First-principles data

Q: What does HSE06-D3(BJ) on r2SCAN+rVV10 geometries give for untwisted double-layer MoSe2 with staggered AbA BcB stacking order (in-plane lattice strained -1% along both axes, site letters run upward, cations lowercase and anions uppercase) (remark: not checked against measurements)?
A: The electrostatic potential difference (vacuum above minus vacuum below) is -43.8 mV.

Q: What does ωB97M-V//ωB97X-D3(BJ) give for gaseous SiF2I2 (name: difluorodiiodosilane)?
A: The I 5p weight in the excess-electron MO of the relaxed anion is 48 %, the Si 3s weight in the excess-electron MO of the relaxed anion is 28 %, the Si 3p weight in the excess-electron MO of the relaxed anion is 15 %, the portion of the geometry-optimised anion's extra-electron orbital falling outside the shells occupied in the free atoms is 5 % and the excess-electron orbital RMS radius (optimised anion) is 2.6 Å.

Task: estimate the HSE06-D3(BJ)//r2SCAN+rVV10 result for the reaction Mg* + 2 Cl* + Hhfac(g) → Mg vacancy + MgCl(hfac)(g) + HCl(g) at a top Mg atom (originally bonded to 5 Cl) on (10-14) MgCl2 surface (1.56 nm^2 surface supercell) (remark: r2SCAN+rVV10 missed its lab check on which materials etch).
Answer: overall reaction energy per removed atom 2.82 eV

Task: estimate the r2SCAN+rVV10 result for a parallel bilayer of CdI2-type CaCl2 on InSe with its upper layer shifted 1/6 of the cell's long diagonal from AbbA AbC stacking (sites lettered from the bottom, anions in capitals, strained to a common lattice, AbbA BcA is at 1/3) (remark: not checked against measurements).
Answer: stacking energy relative to AbbA BcA 44.21 meV per unit cell, interlayer separation measured between the facing planes of atoms 3.532 Å and electrostatic potential difference (vacuum above minus vacuum below) 64.7 mV

Task: estimate the scalar-relativistic LDA result for an isolated pair of neutral Br and Cs atoms (lowest electronic state found, relative to the separate atoms) (remark: not checked against measurements).
Answer: interaction energy ΔE_int at 1.3 Å 79.13 eV, interaction energy ΔE_int at 1.4 Å 54.71 eV, interaction energy ΔE_int at 1.5 Å 37.76 eV, interaction energy ΔE_int at 1.6 Å 26.10 eV, interaction energy ΔE_int at 1.8 Å 11.80 eV and interaction energy ΔE_int at 2 Å 3.887 eV

Q: What does CCSD(T)//ωB97X-D3(BJ) give for the gas-phase ion-pair formation e⁻ + InH(OtBu) → In(OtBu)⁺ + H⁻ + e⁻ (remark: not checked against measurements)?
A: The thermochemical threshold Eth(0 K) is 8.40 eV.

Q: What does HISS give for an O vacancy near the interface of amorphous HfO2 on amorphous InGaZn4O7 (0.9 Å into the amorphous InGaZn4O7 from interface 2, total charge +2, reaction: H in the O vacancy + H on a nearby anion → the vacancy + H2) (remark: one path at one site in one model; the H2 is bound to the site; an end point may not be fully relaxed; the end is hardly a minimum; more than one step, with one saddle converged; no saddle lies above both ends; not checked against measurements)?
A: The reverse reaction barrier is 0.00 eV.

Q: What does r2SCAN meta-GGA give for aluminum-doped 4H-SiC (P6_3mc) containing 1.3×10²¹ cm⁻³ of substitutional Al_C (2.78% of that sublattice) (neutral dopant in a periodic supercell, quasi-cubic site with 4 Si neighbors, undoped r2SCAN lattice parameters, 3m site symmetry, without SOC) (remark: not checked against measurements; another form is close in energy, and other methods may prefer it)?
A: The percentage contribution of aluminum to the conduction band minimum (CBM) is 1.7 % and the CB edge exchange splitting (minority spin minus majority spin) is 0.029 eV.

Task: estimate the harmonic transition-state theory on RPBE//rev-vdW-DF2 result for the reaction MoO2(C2H5)I* + H* → MoO2I* + C2H6* on the Mo(110) surface (remark: only an estimate, as no saddle converged).
Answer: log10 k_fwd (s⁻¹ per site, unit coverages) at 200 °C 12.1, log10 k_fwd (s⁻¹ per site, unit coverages) at 300 °C 12.8 and log10 k_fwd (s⁻¹ per site, unit coverages) at 400 °C 13.1

Q: What does PBE0-D3(BJ)//ωB97X-D3(BJ) give for the gas-phase electron-impact dissociative ionization e + Ga(SiH3)2 → Ga(SiH3)⁺ + SiH3 + 2e (remark: not checked against measurements)?
A: The thermochemical threshold Eth(0 K) is 8.85 eV.

Task: estimate the r2SCAN+rVV10 result for the reaction TiCl4 → TiCl3* + Cl* at a full inhibitor layer of bis(dimethylamino)dimethylsilane (bound by SiMe2(NMe2)2 → SiC6H17N2* + ½ H2; 1.9 per nm²), less one molecule per cell, on bare Ru(0001) slab (simulation cell cross-section 1.57 nm²).
Answer: reacting Ti···Cl separation at the transition state 2.94 Å and reacting Cl···Ru separation at the transition state 2.39 Å

Task: estimate the r2SCAN meta-GGA result for Ti [P63/mmc] (under (0001)[2-1-10] shear, all other stress components relaxed) (remark: in r2SCAN the structure is unstable, or nearly so, even before it's strained).
Answer: shortest interatomic distance d(Ti–Ti) at the highest stress for pairs that were neighbours before straining 2.71 Å and largest separation of initially neighboring titanium atoms at the highest stress reached 3.12 Å

Q: What does r2SCAN+rVV10 give for a single Pd adatom on free-standing pristine graphene under 4% biaxial tensile strain (where the atom settles on the sheet) (remark: this method missed its lab check)?
A: The atom-to-midplane distance of the sheet is 2.03 Å.

Task: estimate the HSE06 hybrid DFT result for interstitial B (B_{i}) diffusion in diamond-cubic Ge [Fd-3m] (path: the lowest for long-range travel, charge +1).
Answer: migration barrier Em 0.54 eV

Task: estimate the LDA on r2SCAN+rVV10 geometries result for a vacuum-separated HfO2 (001) slab containing 6 cation planes and constructed from the non-centrosymmetric orthorhombic structure (space group Pca2_1) (polar axis c, 1×2 cell, with 2 × (OH⁻ added on the positive face and H⁺ added on the negative face), doped with 1 La for Hf and 1 interstitial H per 52 Å² cell, dopants in the outermost cation layer at the polarization's positive face) (remark: not checked against measurements; includes a lasting rearrangement of the host).
Answer: solution energy relative to hexagonal La2O3, H2O and monoclinic HfO2 -1.976 eV per La

Q: What does r2SCAN meta-GGA give for monoclinic (P21/c) HfO2 with Sm on 12.5% of the cation sites and compensating vacancies on 3.12% of the O sites (stress-free, one quasi-random Hf28Sm4O62 cell) (remark: not checked against measurements)?
A: The total energy difference with respect to the polar Pca2_1 polymorph is -29.0 meV per formula unit.